Simulation summary

As$_{4}$S$_{3}$Se$_{2}$ [C2/c]; PBEsol+D3 (remark: doubtful: it includes the strain energy of another functional's geometry); formation energy from the elements -0.04 eV/atom
ordered Zn$_{0.4}$Hg$_{0.6}$Te [I$\bar{4}$m2]; Stillinger-Weber (force field); Voigt–Reuss–Hill shear modulus 16.18 GPa; VRH Young's modulus 43.46 GPa; C$_{11}$ 73.96 GPa; C$_{12}$ 30.03 GPa; C$_{13}$ 36.69 GPa; C$_{33}$ 61.96 GPa
H$_{6}$LiMnTl$_{2}$ [P$\bar{3}$m1]; LDA; electronic density of states near the Fermi level (within about 0.2 eV) 0.319 states/eV per atom; spin polarisation in the vicinity of the Fermi level -95.63 %; Voigt–Reuss–Hill shear modulus 12.35 GPa; VRH Young's modulus 31.91 GPa; C$_{11}$ 41.75 GPa; C$_{12}$ 11.34 GPa
AgBi3O6 [P2/m]; PBEsol; calculated bandgap energy 0.67 eV
rhombohedral Bi$_{2}$Te$_{3}$, +2.4% uniaxial strain along [0001], other dimensions held; r2SCAN+D3(BJ); reciprocal of the direction-averaged inverse hole effective mass 0.274 m₀; vs expt.: unstrained Bi2Te3 (R-3m): hole mass 0.2 m_e (300 K)
Fe$_{3}$Ir$_{2}$Ni$_{6}$Pd [Pmm2]; HSEsol; calculated bandgap energy 0.00 eV
BeMgSe$_{4}$Zn$_{2}$ [I$\bar{4}$2m]; HSE06; volume 22.1 Å3/atom
In2GaS [Cmcm], -3% biaxial strain in the (010) plane, other dimensions held; PBEsol; electronic density of states near the Fermi level (within about 0.2 eV) 0.347 states/eV per atom; mean biaxial stress (tension positive) -4.219 GPa
MgPbZn2Te4 [Amm2], on the lattice of MgCdZn2Te4; r2SCAN; reciprocal of the direction-averaged inverse hole effective mass 0.384 m₀
AsCoS$_{3}$ [C2/m]; LDA; lowest zone-center optical phonon frequency (negative if imaginary) 74.49 1/cm
Ag$_{2}$Br$_{4}$Ca [C2/m]; LDA (remark: doubtful: it includes the strain energy of another functional's geometry); formation energy from the elements -1.23 eV/atom
ordered HfS$_{0.5}$Te$_{1.5}$ [C2/m], +1% biaxial strain in the (100) plane; r2SCAN+D3(BJ); strain along the (100) plane normal -0.645 %